Task: estimate the harmonic transition-state theory on optB88-vdW//rev-vdW-DF2 result for the reaction Mo(CH3NCH2)* → Mo* + CH3NCH2* on Si-terminated hexagonal MoSi2(10-11) (remark: the same calculation in rev-vdW-DF2 missed its lab check on barriers; the surface itself rearranges).
Answer: base-10 logarithm of the forward reaction rate constant in s⁻¹ at 200 °C 2.1, base-10 logarithm of the forward reaction rate constant in s⁻¹ at 300 °C 3.9, base-10 logarithm of the forward reaction rate constant in s⁻¹ at 400 °C 5.1 and log₁₀(k_−1/s⁻¹), reverse step, per site with θ = 1 for each reacting adsorbate, T = 300 °C 5.1

Task: estimate the harmonic transition-state theory on optB88-vdW//rev-vdW-DF2 result for the reaction Al(C2H5)* + H* → Al* + C2H6* on Al/Ni-terminated NiAl(110) (remark: the same calculation in rev-vdW-DF2 missed its lab check on barriers).
Answer: log10(k_f/s⁻¹) at 200 °C, per site at unit coverages -5.3, log10(k_f/s⁻¹) at 300 °C, per site at unit coverages -2.1, log10(k_f/s⁻¹) at 400 °C, per site at unit coverages 0.1 and log₁₀(k_−1/s⁻¹), reverse step, per site with θ = 1 for each reacting adsorbate, T = 300 °C 1.8

Q: What does harmonic transition-state theory on r²SCAN+rVV10//rev-vdW-DF2 give for the reaction Ru(EtCp)* → Ru(cyclo[C(CH2CH3)CCHCHCH])* + H* on Ru(10-15) (remark: the same calculation in rev-vdW-DF2 missed its lab check on barriers; the barrier may be far too high, as the path may not begin at the reactant's lowest pose)?
A: The base-10 logarithm of the forward reaction rate constant in s⁻¹ at 200 °C is 2.7, the base-10 logarithm of the forward reaction rate constant in s⁻¹ at 300 °C is 4.6, the base-10 logarithm of the forward reaction rate constant in s⁻¹ at 400 °C is 6.0 and the log₁₀(k_−1/s⁻¹), reverse step, per site with θ = 1 for each reacting adsorbate, T = 300 °C is 4.0.

Q: What does harmonic transition-state theory on RPBE//rev-vdW-DF2 give for NH₃* ⟶ NH₂* + H* at the Si-terminated (011) facet of IrSi (lattice constants b < a < c)?
A: The base-10 logarithm of the forward reaction rate constant in s⁻¹ at 200 °C is 5.7, the base-10 logarithm of the forward reaction rate constant in s⁻¹ at 300 °C is 6.9, the base-10 logarithm of the forward reaction rate constant in s⁻¹ at 400 °C is 7.7, the log₁₀(k_−1/s⁻¹), reverse step, per site with θ = 1 for each reacting adsorbate, T = 300 °C is 5.6 and the base-10 logarithm of the reactive sticking coefficient at 300 °C is -2.2.

Q: What does harmonic transition-state theory on optB88-vdW//rev-vdW-DF2 give for the reaction AlH(CH3)2Cl* → Al(CH3)2Cl* + H* on Al-terminated γ-TiAl(110) (remark: the same calculation in rev-vdW-DF2 missed its lab check on barriers; a bond is so stretched that an adsorbate may be little more than its pieces; the saddle has no imaginary mode on a rigid slab)?
A: The base-10 logarithm of the forward reaction rate constant in s⁻¹ at 200 °C is 12.2, the base-10 logarithm of the forward reaction rate constant in s⁻¹ at 300 °C is 12.2 and the base-10 logarithm of the forward reaction rate constant in s⁻¹ at 400 °C is 12.2.

Q: What does harmonic transition-state theory on optB88-vdW//rev-vdW-DF2 give for the surface reaction CH₃NCH₂CH_ads → CH₃N_ads + CH₂CH_ads at the Ni/Si-terminated (111) surface of NiSi (remark: the same calculation in rev-vdW-DF2 missed its lab check on barriers)?
A: The base-10 logarithm of the forward reaction rate constant in s⁻¹ at 200 °C is -0.2, the base-10 logarithm of the forward reaction rate constant in s⁻¹ at 300 °C is 2.2, the base-10 logarithm of the forward reaction rate constant in s⁻¹ at 400 °C is 3.8 and the log₁₀(k_−1/s⁻¹), reverse step, per site with θ = 1 for each reacting adsorbate, T = 300 °C is -3.6.

Task: estimate the harmonic transition-state theory on rev-vdW-DF2 result for splitting of chemisorbed HCHO into adsorbed CH₂ and an oxygen adatom on Si-terminated Mo₅Si₃(110) (remark: this method missed its lab check on barriers).
Answer: base-10 logarithm of the forward reaction rate constant in s⁻¹ at 200 °C 3.0, base-10 logarithm of the forward reaction rate constant in s⁻¹ at 300 °C 4.8, base-10 logarithm of the forward reaction rate constant in s⁻¹ at 400 °C 6.2, log₁₀(k_−1/s⁻¹), reverse step, per site with θ = 1 for each reacting adsorbate, T = 300 °C -4.7 and base-10 logarithm of the reactive sticking coefficient at 300 °C 0.0

Q: What does harmonic transition-state theory on RPBE//rev-vdW-DF2 give for the reaction CH3CH2I* → C2H5* + I* on Ir(111) (remark: further bonds break past the saddle)?
A: The base-10 logarithm of the forward reaction rate constant in s⁻¹ at 200 °C is 10.7, the base-10 logarithm of the forward reaction rate constant in s⁻¹ at 300 °C is 11.1, the base-10 logarithm of the forward reaction rate constant in s⁻¹ at 400 °C is 11.3, the log₁₀(k_−1/s⁻¹), reverse step, per site with θ = 1 for each reacting adsorbate, T = 300 °C is 2.0 and the base-10 logarithm of the reactive sticking coefficient at 300 °C is -4.3.

Q: What does harmonic transition-state theory on RPBE//rev-vdW-DF2 give for the elementary step Al(CH₃)* → Al* + CH₃* on the (110) surface of tungsten (remark: no saddle, as the path falls straight to the products)?
A: The base-10 logarithm of the forward reaction rate constant in s⁻¹ at 200 °C is 0.3, the base-10 logarithm of the forward reaction rate constant in s⁻¹ at 300 °C is 2.2, the base-10 logarithm of the forward reaction rate constant in s⁻¹ at 400 °C is 3.5 and the log₁₀(k_−1/s⁻¹), reverse step, per site with θ = 1 for each reacting adsorbate, T = 300 °C is 6.7.

Q: What does harmonic transition-state theory on rev-vdW-DF2 give for the surface reaction CHCHCHCO* + O* ⟶ CCHCHCO* + OH* on the Rh(111) slab (remark: this method missed its lab check on barriers)?
A: The log10(k_f/s⁻¹) at 200 °C, per site at unit coverages is 0.8, the log10(k_f/s⁻¹) at 300 °C, per site at unit coverages is 3.0, the log10(k_f/s⁻¹) at 400 °C, per site at unit coverages is 4.6 and the log₁₀(k_−1/s⁻¹), reverse step, per site with θ = 1 for each reacting adsorbate, T = 300 °C is 2.6.

Q: What does harmonic transition-state theory on rev-vdW-DF2 give for Al(CH₃)I₂* dissociation into AlI₂* and CH₃* on Cu(111) (remark: this method missed its lab check on barriers)?
A: The base-10 logarithm of the forward reaction rate constant in s⁻¹ at 200 °C is -1.1, the base-10 logarithm of the forward reaction rate constant in s⁻¹ at 300 °C is 1.2, the base-10 logarithm of the forward reaction rate constant in s⁻¹ at 400 °C is 2.8, the log₁₀(k_−1/s⁻¹), reverse step, per site with θ = 1 for each reacting adsorbate, T = 300 °C is 10.5 and the base-10 logarithm of the reactive sticking coefficient at 300 °C is 0.0.

Q: What does harmonic transition-state theory on r²SCAN+rVV10//rev-vdW-DF2 give for the reaction Sc(N(CH3)2)* + H* → Sc* + HN(CH3)2* on Al/Sc-terminated Al3Sc(111) (remark: the same calculation in rev-vdW-DF2 missed its lab check on barriers; the saddle is only one stage's, and another may be higher; DFT didn't follow the whole path)?
A: The log10(k_f/s⁻¹) at 200 °C, per site at unit coverages is -0.1, the log10(k_f/s⁻¹) at 300 °C, per site at unit coverages is 2.4, the log10(k_f/s⁻¹) at 400 °C, per site at unit coverages is 4.2 and the log₁₀(k_−1/s⁻¹), reverse step, per site with θ = 1 for each reacting adsorbate, T = 300 °C is 13.1.

Q: What does harmonic transition-state theory on r²SCAN+rVV10//rev-vdW-DF2 give for Me-amd loss from adsorbed Al(Me-amd)(C₂H₅)₂, giving Al(C₂H₅)₂* + Me-amd*, on Al/Rh-terminated RhAl(110) (Me-amd: N,N'-dimethylacetamidinate) (remark: the same calculation in rev-vdW-DF2 missed its lab check on barriers; only an estimate, as no saddle converged)?
A: The base-10 logarithm of the forward reaction rate constant in s⁻¹ at 200 °C is 11.3, the base-10 logarithm of the forward reaction rate constant in s⁻¹ at 300 °C is 11.6, the base-10 logarithm of the forward reaction rate constant in s⁻¹ at 400 °C is 11.8, the log₁₀(k_−1/s⁻¹), reverse step, per site with θ = 1 for each reacting adsorbate, T = 300 °C is 10.8 and the base-10 logarithm of the reactive sticking coefficient at 300 °C is 0.0.

Task: estimate the harmonic transition-state theory on RPBE//rev-vdW-DF2 result for the surface reaction CH₃C(O)₂CHC(CH)O* + O* ⟶ CH₃C(O)₂CHC(C)O* + OH* on the Mo(110) slab.
Answer: log10(k_f/s⁻¹) at 200 °C, per site at unit coverages -2.0, log10(k_f/s⁻¹) at 300 °C, per site at unit coverages 0.6, log10(k_f/s⁻¹) at 400 °C, per site at unit coverages 2.5 and log₁₀(k_−1/s⁻¹), reverse step, per site with θ = 1 for each reacting adsorbate, T = 300 °C 8.1

Task: estimate the harmonic transition-state theory on r²SCAN+rVV10//rev-vdW-DF2 result for splitting of chemisorbed CH₂NH₂ into adsorbed CH₂NH and a hydrogen adatom on Si-terminated NiSi₂(111) (remark: the same calculation in rev-vdW-DF2 missed its lab check on barriers).
Answer: base-10 logarithm of the forward reaction rate constant in s⁻¹ at 200 °C 1.8, base-10 logarithm of the forward reaction rate constant in s⁻¹ at 300 °C 3.5, base-10 logarithm of the forward reaction rate constant in s⁻¹ at 400 °C 4.8 and log₁₀(k_−1/s⁻¹), reverse step, per site with θ = 1 for each reacting adsorbate, T = 300 °C 4.3

Q: What does harmonic transition-state theory on rev-vdW-DF2 give for the reaction AlH(hfac)* → AlH* + hfac* on Al-terminated θ-CuAl2(001) (hfac: hexafluoroacetylacetonate) (remark: this method missed its lab check on barriers; the barrier may be too low, as DFT didn't follow the whole path; DFT didn't follow the whole path)?
A: The base-10 logarithm of the forward reaction rate constant in s⁻¹ at 200 °C is 0.3, the base-10 logarithm of the forward reaction rate constant in s⁻¹ at 300 °C is 2.6 and the base-10 logarithm of the forward reaction rate constant in s⁻¹ at 400 °C is 4.3.

Task: estimate the harmonic transition-state theory on r²SCAN+rVV10//rev-vdW-DF2 result for the reaction Co(EtCp)2* → Co(EtCp)* + (EtCp)* on Si-terminated CoSi2(111) (remark: the same calculation in rev-vdW-DF2 missed its lab check on barriers; the saddle is mainly another motion than the bond's breaking).
Answer: base-10 logarithm of the forward reaction rate constant in s⁻¹ at 200 °C -7.1, base-10 logarithm of the forward reaction rate constant in s⁻¹ at 300 °C -3.5, base-10 logarithm of the forward reaction rate constant in s⁻¹ at 400 °C -0.9, log₁₀(k_−1/s⁻¹), reverse step, per site with θ = 1 for each reacting adsorbate, T = 300 °C -17.7 and base-10 logarithm of the reactive sticking coefficient at 300 °C -6.6

Q: What does harmonic transition-state theory on r²SCAN+rVV10//rev-vdW-DF2 give for the reaction CH3NH* → CH3N* + H* on Mo/N-terminated β-Mo2N(001) (remark: the same calculation in rev-vdW-DF2 missed its lab check on barriers)?
A: The base-10 logarithm of the forward reaction rate constant in s⁻¹ at 200 °C is 0.9, the base-10 logarithm of the forward reaction rate constant in s⁻¹ at 300 °C is 3.1, the base-10 logarithm of the forward reaction rate constant in s⁻¹ at 400 °C is 4.6 and the log₁₀(k_−1/s⁻¹), reverse step, per site with θ = 1 for each reacting adsorbate, T = 300 °C is -0.1.

Q: What does harmonic transition-state theory on r²SCAN+rVV10//rev-vdW-DF2 give for the surface reaction CH₂NCH₂* → CH₂NCH* + H* on the Ni-terminated δ-Ni₂Si(100) surface (axes b < a < c) (remark: the same calculation in rev-vdW-DF2 missed its lab check on barriers)?
A: The base-10 logarithm of the forward reaction rate constant in s⁻¹ at 200 °C is 6.1, the base-10 logarithm of the forward reaction rate constant in s⁻¹ at 300 °C is 7.4, the base-10 logarithm of the forward reaction rate constant in s⁻¹ at 400 °C is 8.3 and the log₁₀(k_−1/s⁻¹), reverse step, per site with θ = 1 for each reacting adsorbate, T = 300 °C is 9.0.

Task: estimate the harmonic transition-state theory on r²SCAN+rVV10//rev-vdW-DF2 result for the decomposition of surface-bound CHCHCH to surface-bound C₂H₂ and CH on silicon-terminated TaSi₂(101̄2) (remark: the same calculation in rev-vdW-DF2 missed its lab check on barriers; the surface itself rearranges).
Answer: base-10 logarithm of the forward reaction rate constant in s⁻¹ at 200 °C 2.6, base-10 logarithm of the forward reaction rate constant in s⁻¹ at 300 °C 4.5, base-10 logarithm of the forward reaction rate constant in s⁻¹ at 400 °C 5.7 and log₁₀(k_−1/s⁻¹), reverse step, per site with θ = 1 for each reacting adsorbate, T = 300 °C 6.6

Task: estimate the harmonic transition-state theory on RPBE//rev-vdW-DF2 result for Ta(NH₃)Cl* decomposition to TaCl* and NH₃* over the N-terminated (101̄1) facet of epsilon-TaN.
Answer: base-10 logarithm of the forward reaction rate constant in s⁻¹ at 200 °C 6.5, base-10 logarithm of the forward reaction rate constant in s⁻¹ at 300 °C 7.5, base-10 logarithm of the forward reaction rate constant in s⁻¹ at 400 °C 8.3 and log₁₀(k_−1/s⁻¹), reverse step, per site with θ = 1 for each reacting adsorbate, T = 300 °C 4.0

Task: estimate the harmonic transition-state theory on r²SCAN+rVV10//rev-vdW-DF2 result for the decomposition of surface-bound CH₂C(C)CH₂ to surface-bound CH₂CC and CH₂ on aluminum-terminated Al₃Ta(110) (remark: the same calculation in rev-vdW-DF2 missed its lab check on barriers).
Answer: base-10 logarithm of the forward reaction rate constant in s⁻¹ at 200 °C -1.7, base-10 logarithm of the forward reaction rate constant in s⁻¹ at 300 °C 1.0, base-10 logarithm of the forward reaction rate constant in s⁻¹ at 400 °C 2.8 and log₁₀(k_−1/s⁻¹), reverse step, per site with θ = 1 for each reacting adsorbate, T = 300 °C 4.2

Q: What does harmonic transition-state theory on optB88-vdW//rev-vdW-DF2 give for the reaction Co(iPr-dad)2* → Co(iPr-dad)* + iPr-dad* on Al/Co-terminated CoAl(110) (iPr-dad: 1,4-diisopropyl-1,4-diazabutadiene) (remark: the same calculation in rev-vdW-DF2 missed its lab check on barriers; DFT didn't follow the whole path)?
A: The base-10 logarithm of the forward reaction rate constant in s⁻¹ at 200 °C is 8.6, the base-10 logarithm of the forward reaction rate constant in s⁻¹ at 300 °C is 9.6, the base-10 logarithm of the forward reaction rate constant in s⁻¹ at 400 °C is 10.4, the log₁₀(k_−1/s⁻¹), reverse step, per site with θ = 1 for each reacting adsorbate, T = 300 °C is -10.8 and the base-10 logarithm of the reactive sticking coefficient at 300 °C is 0.0.

Q: What does harmonic transition-state theory on RPBE//rev-vdW-DF2 give for SiHF₂* ⟶ SiF₂* + H* at the Si-terminated (011) facet of PtSi (lattice constants b < a < c)?
A: The base-10 logarithm of the forward reaction rate constant in s⁻¹ at 200 °C is 5.6, the base-10 logarithm of the forward reaction rate constant in s⁻¹ at 300 °C is 6.7, the base-10 logarithm of the forward reaction rate constant in s⁻¹ at 400 °C is 7.5 and the log₁₀(k_−1/s⁻¹), reverse step, per site with θ = 1 for each reacting adsorbate, T = 300 °C is 5.3.